First-principles data

[PBEsol] Al2TiO5 (space group Pnnm), +1% (010) biaxial strain (remark: doubtful): hole effective mass mh* harmonically averaged over directions = 3.660 m_0
[r2SCAN] Al2Se3 (space group Pna21), at 1.5 GPa: hole effective mass mh* harmonically averaged over directions = 0.403 m_0
[TASK] InAlS2 (space group I-42d): hole effective mass mh* harmonically averaged over directions = 0.661 m_0
[mBEEF] C8H18N2Se4 (space group C2/m): hole effective mass mh* harmonically averaged over directions = 2.559 m_0